DFT results

crystal & system & method & remark & dopant scattering potential for electrons (rms matrix element times cell volume, between states 0.63 Å⁻¹ apart and 1.11 eV from the band edge) [eV Å³] \\
\hline
Zn2SnO4 (P4122) containing 7.7×10²⁰ cm⁻³ substitutional Ti on Sn sites (6.25% site fraction) & periodic array of neutral dopants, at the undoped r2SCAN lattice, no spin-orbit coupling & LAK on r²SCAN geometries & not checked against measurements & 56 \\